Calculated properties

Q: What does harmonic transition-state theory on r²SCAN+rVV10//rev-vdW-DF2 give for the decomposition of adsorbed SiH(CH3)3 to adsorbed SiH(CH3)2 and CH3 over the ruthenium (0001) surface with 5.9 preadsorbed CH3 per square nanometer (lateral cell area: 1.02 nm²) (remark: the same calculation in rev-vdW-DF2 missed its lab check on clean surfaces' barriers; any barrier to entering the layer is left out; only an estimate, as no saddle converged; may be too fast, as any rise to the separated fragments isn't counted)?
A: The log10 of the reactive sticking probability at 300 °C, assuming no blocking by the layer is -5.0.